HSE06 + Boltzmann transport with a constant mean free path gives TaIrTe4 (space group Pmn21) (r2SCAN-relaxed structure, a < b < c) (remark: not checked against measurements; without dispersion, so weakly bound layers or chains may lie too far apart; its Fermi surface is small, so slight doping could change this greatly; this method found a gap on its coarse mesh, which may be false) an orbital magnetoresistance with the field perpendicular to the current (three-axis average, field × mean free path = 100 T nm) of 12 %, an orbital magnetoresistance with the field perpendicular to the current (three-axis average, field × mean free path = 1000 T nm) of 230 %, an orbital LMR at B × MFP = 100 T nm (mean of three axes) of 6.8 % and an orbital LMR at B × MFP = 1000 T nm (mean of three axes) of 32 %.

r2SCAN + Boltzmann transport with a constant mean free path predicts that NiAs-type CuSn (space group P63/mmc) (r2SCAN structure) (remark: not checked against measurements) has an orbital magnetoresistance with the field perpendicular to the current (three-axis average, field × mean free path = 100 T nm) of 1.1 %, an orbital magnetoresistance with the field perpendicular to the current (three-axis average, field × mean free path = 1000 T nm) of 31 %, an orbital LMR at B × MFP = 100 T nm (mean of three axes) of 0.56 % and an orbital LMR at B × MFP = 1000 T nm (mean of three axes) of 15 %.

LAK + Boltzmann transport with a constant mean free path gives Ti2Pd3 (space group Cmcm) (crystal structure from r²SCAN, lattice constants ordered c < b < a) (remark: not checked against measurements) an orbital magnetoresistance with the field perpendicular to the current (three-axis average, field × mean free path = 100 T nm) of 3.3 %, an orbital magnetoresistance with the field perpendicular to the current (three-axis average, field × mean free path = 1000 T nm) of 75 %, an orbital LMR at B × MFP = 100 T nm (mean of three axes) of 1.8 % and an orbital LMR at B × MFP = 1000 T nm (mean of three axes) of 29 %.

r2SCAN + Boltzmann transport with a constant mean free path predicts that SrRu2P2 (space group I4/mmm) (geometry optimized at the r²SCAN level) (remark: not checked against measurements) has an orbital magnetoresistance with the field perpendicular to the current (three-axis average, field × mean free path = 100 T nm) of 0.36 %, an orbital magnetoresistance with the field perpendicular to the current (three-axis average, field × mean free path = 1000 T nm) of 16 %, an orbital LMR at B × MFP = 100 T nm (mean of three axes) of 0.056 % and an orbital LMR at B × MFP = 1000 T nm (mean of three axes) of 1.7 %.

HSE06 + Boltzmann transport with a constant mean free path predicts that L21 Ni2NbGa (geometry optimized at the r²SCAN level) (remark: not checked against measurements; the lattice has imaginary phonons at 295 K in one or more functionals) has an orbital magnetoresistance with the field perpendicular to the current (three-axis average, field × mean free path = 100 T nm) of 0.66 %, an orbital magnetoresistance with the field perpendicular to the current (three-axis average, field × mean free path = 1000 T nm) of 38 %, an orbital LMR at B × MFP = 100 T nm (mean of three axes) of 0.21 % and an orbital LMR at B × MFP = 1000 T nm (mean of three axes) of 3.9 %.

PBEsol + Boltzmann transport with a constant mean free path gives BaPd2Sb2 (space group P4/nmm) (geometry optimized at the r²SCAN level) (remark: not checked against measurements) an orbital magnetoresistance with the field perpendicular to the current (three-axis average, field × mean free path = 100 T nm) of 4.2 %, an orbital magnetoresistance with the field perpendicular to the current (three-axis average, field × mean free path = 1000 T nm) of 77 %, an orbital LMR at B × MFP = 100 T nm (mean of three axes) of 1.9 % and an orbital LMR at B × MFP = 1000 T nm (mean of three axes) of 19 %.

PBEsol + Boltzmann transport with a constant mean free path gives LuRhIn (space group Pnma) (r²SCAN geometry, b < a < c setting) (remark: not checked against measurements) an orbital magnetoresistance with the field perpendicular to the current (three-axis average, field × mean free path = 100 T nm) of 1.9 %, an orbital magnetoresistance with the field perpendicular to the current (three-axis average, field × mean free path = 1000 T nm) of 47 %, an orbital LMR at B × MFP = 100 T nm (mean of three axes) of 1.1 % and an orbital LMR at B × MFP = 1000 T nm (mean of three axes) of 22 %.

r2SCAN + Boltzmann transport with a constant mean free path gives pyrite-type RhTe2 (geometry optimized at the r²SCAN level) (remark: not checked against measurements) an orbital magnetoresistance with the field perpendicular to the current (three-axis average, field × mean free path = 100 T nm) of 1.5 %, an orbital magnetoresistance with the field perpendicular to the current (three-axis average, field × mean free path = 1000 T nm) of 40 %, an orbital LMR at B × MFP = 100 T nm (mean of three axes) of 0.91 % and an orbital LMR at B × MFP = 1000 T nm (mean of three axes) of 25 %.

LAK + Boltzmann transport with a constant mean free path gives LiCaPb (space group P-6m2) (geometry optimized at the r²SCAN level) (remark: not checked against measurements) an orbital magnetoresistance with the field perpendicular to the current (three-axis average, field × mean free path = 100 T nm) of 1.4 %, an orbital magnetoresistance with the field perpendicular to the current (three-axis average, field × mean free path = 1000 T nm) of 38 %, an orbital LMR at B × MFP = 100 T nm (mean of three axes) of 0.27 % and an orbital LMR at B × MFP = 1000 T nm (mean of three axes) of 3.0 %.

r2SCAN + Boltzmann transport with a constant mean free path predicts that Zr5Rh2In4 (space group Pbam) (r2SCAN-optimized geometry with lattice parameters c < a < b) (remark: not checked against measurements) has an orbital magnetoresistance with the field perpendicular to the current (three-axis average, field × mean free path = 100 T nm) of 5.4 %, an orbital magnetoresistance with the field perpendicular to the current (three-axis average, field × mean free path = 1000 T nm) of 130 %, an orbital LMR at B × MFP = 100 T nm (mean of three axes) of 2.1 % and an orbital LMR at B × MFP = 1000 T nm (mean of three axes) of 24 %.

LAK + Boltzmann transport with a constant mean free path gives FeB-type HfSi (structure optimized with r2SCAN, axes chosen so that a > c > b) (remark: not checked against measurements) an orbital magnetoresistance with the field perpendicular to the current (three-axis average, field × mean free path = 100 T nm) of 4.5 %, an orbital magnetoresistance with the field perpendicular to the current (three-axis average, field × mean free path = 1000 T nm) of 140 %, an orbital LMR at B × MFP = 100 T nm (mean of three axes) of 2.0 % and an orbital LMR at B × MFP = 1000 T nm (mean of three axes) of 37 %.

HSE06 + Boltzmann transport with a constant mean free path gives BaTl4 (space group C2/m) (r2SCAN structure, axes b < c < a) (remark: not checked against measurements) an orbital magnetoresistance with the field perpendicular to the current (three-axis average, field × mean free path = 100 T nm) of 5.5 %, an orbital magnetoresistance with the field perpendicular to the current (three-axis average, field × mean free path = 1000 T nm) of 120 %, an orbital LMR at B × MFP = 100 T nm (mean of three axes) of 2.9 % and an orbital LMR at B × MFP = 1000 T nm (mean of three axes) of 42 %.

HSE06 + Boltzmann transport with a constant mean free path gives LuZn12 (space group I4/mmm) (r2SCAN structure) (remark: not checked against measurements) an orbital magnetoresistance with the field perpendicular to the current (three-axis average, field × mean free path = 100 T nm) of 3.1 %, an orbital magnetoresistance with the field perpendicular to the current (three-axis average, field × mean free path = 1000 T nm) of 75 %, an orbital LMR at B × MFP = 100 T nm (mean of three axes) of 1.9 % and an orbital LMR at B × MFP = 1000 T nm (mean of three axes) of 32 %.

r2SCAN + Boltzmann transport with a constant mean free path gives Ca7Tl3N2 (space group Cmmm) (r2SCAN-optimized geometry with lattice parameters c < a < b) (remark: not checked against measurements) an orbital magnetoresistance with the field perpendicular to the current (three-axis average, field × mean free path = 100 T nm) of 2.9 %, an orbital magnetoresistance with the field perpendicular to the current (three-axis average, field × mean free path = 1000 T nm) of 49 %, an orbital LMR at B × MFP = 100 T nm (mean of three axes) of 0.76 % and an orbital LMR at B × MFP = 1000 T nm (mean of three axes) of 7.4 %.

r2SCAN + Boltzmann transport with a constant mean free path predicts that LiMgPdSb (space group F-43m) (r2SCAN structure) (remark: not checked against measurements; the lattice has imaginary phonons at 295 K in one or more functionals) has an orbital magnetoresistance with the field perpendicular to the current (three-axis average, field × mean free path = 100 T nm) of 3.6 %, an orbital magnetoresistance with the field perpendicular to the current (three-axis average, field × mean free path = 1000 T nm) of 120 %, an orbital LMR at B × MFP = 100 T nm (mean of three axes) of 3.2 % and an orbital LMR at B × MFP = 1000 T nm (mean of three axes) of 37 %.

HSE06 + Boltzmann transport with a constant mean free path gives Nb2GaC MAX phase (space group P63/mmc) (geometry optimized at the r²SCAN level) (remark: not checked against measurements) an orbital magnetoresistance with the field perpendicular to the current (three-axis average, field × mean free path = 100 T nm) of 0.97 %, an orbital magnetoresistance with the field perpendicular to the current (three-axis average, field × mean free path = 1000 T nm) of 26 %, an orbital LMR at B × MFP = 100 T nm (mean of three axes) of 0.51 % and an orbital LMR at B × MFP = 1000 T nm (mean of three axes) of 12 %.

r2SCAN + Boltzmann transport with a constant mean free path gives B2 AuZn (geometry optimized at the r²SCAN level) (remark: not checked against measurements; the lattice has imaginary phonons at 295 K in one or more functionals) an orbital magnetoresistance with the field perpendicular to the current (three-axis average, field × mean free path = 100 T nm) of 0.39 %, an orbital magnetoresistance with the field perpendicular to the current (three-axis average, field × mean free path = 1000 T nm) of 15 %, an orbital LMR at B × MFP = 100 T nm (mean of three axes) of 0.15 % and an orbital LMR at B × MFP = 1000 T nm (mean of three axes) of 5.8 %.

LAK + Boltzmann transport with a constant mean free path gives Zr5CSb3 (space group P63/mcm) (geometry optimized at the r²SCAN level) (remark: not checked against measurements) an orbital magnetoresistance with the field perpendicular to the current (three-axis average, field × mean free path = 100 T nm) of 5.0 %, an orbital magnetoresistance with the field perpendicular to the current (three-axis average, field × mean free path = 1000 T nm) of 110 %, an orbital LMR at B × MFP = 100 T nm (mean of three axes) of 2.8 % and an orbital LMR at B × MFP = 1000 T nm (mean of three axes) of 41 %.

r2SCAN + Boltzmann transport with a constant mean free path gives La2IrIn8 (space group P4/mmm) (geometry optimized at the r²SCAN level) (remark: not checked against measurements) an orbital magnetoresistance with the field perpendicular to the current (three-axis average, field × mean free path = 100 T nm) of 3.7 %, an orbital magnetoresistance with the field perpendicular to the current (three-axis average, field × mean free path = 1000 T nm) of 74 %, an orbital LMR at B × MFP = 100 T nm (mean of three axes) of 1.8 % and an orbital LMR at B × MFP = 1000 T nm (mean of three axes) of 24 %.

PBEsol + Boltzmann transport with a constant mean free path predicts that Pt2NiGe (space group Fmmm) (r2SCAN-relaxed structure, a < b < c) (remark: not checked against measurements) has an orbital magnetoresistance with the field perpendicular to the current (three-axis average, field × mean free path = 100 T nm) of 3.5 %, an orbital magnetoresistance with the field perpendicular to the current (three-axis average, field × mean free path = 1000 T nm) of 94 %, an orbital LMR at B × MFP = 100 T nm (mean of three axes) of 1.2 % and an orbital LMR at B × MFP = 1000 T nm (mean of three axes) of 15 %.

r2SCAN + Boltzmann transport with a constant mean free path predicts that Zr5Pb3Sn (space group P63/mcm) (geometry optimized at the r²SCAN level) (remark: not checked against measurements) has an orbital magnetoresistance with the field perpendicular to the current (three-axis average, field × mean free path = 100 T nm) of 4.7 %, an orbital magnetoresistance with the field perpendicular to the current (three-axis average, field × mean free path = 1000 T nm) of 88 %, an orbital LMR at B × MFP = 100 T nm (mean of three axes) of 2.0 % and an orbital LMR at B × MFP = 1000 T nm (mean of three axes) of 25 %.

PBEsol + Boltzmann transport with a constant mean free path predicts that RbIn4 (space group I4/mmm) (geometry optimized at the r²SCAN level) (remark: not checked against measurements) has an orbital magnetoresistance with the field perpendicular to the current (three-axis average, field × mean free path = 100 T nm) of 4.0 %, an orbital magnetoresistance with the field perpendicular to the current (three-axis average, field × mean free path = 1000 T nm) of 90 %, an orbital LMR at B × MFP = 100 T nm (mean of three axes) of 1.4 % and an orbital LMR at B × MFP = 1000 T nm (mean of three axes) of 20 %.

HSE06 + Boltzmann transport with a constant mean free path predicts that NaCl-type ScBi (geometry optimized at the r²SCAN level) (remark: not checked against measurements; without dispersion, so weakly bound layers or chains may lie too far apart) has an orbital magnetoresistance with the field perpendicular to the current (three-axis average, field × mean free path = 100 T nm) of 1.4 %, an orbital magnetoresistance with the field perpendicular to the current (three-axis average, field × mean free path = 1000 T nm) of 83 %, an orbital LMR at B × MFP = 100 T nm (mean of three axes) of 0.10 % and an orbital LMR at B × MFP = 1000 T nm (mean of three axes) of 1.7 %.

PBEsol + Boltzmann transport with a constant mean free path predicts that ZrCo3B2 (space group P6/mmm) (geometry optimized at the r²SCAN level) (remark: not checked against measurements; the lattice has imaginary phonons at 295 K in one or more functionals) has an orbital magnetoresistance with the field perpendicular to the current (three-axis average, field × mean free path = 100 T nm) of 1.6 %, an orbital magnetoresistance with the field perpendicular to the current (three-axis average, field × mean free path = 1000 T nm) of 39 %, an orbital LMR at B × MFP = 100 T nm (mean of three axes) of 0.91 % and an orbital LMR at B × MFP = 1000 T nm (mean of three axes) of 17 %.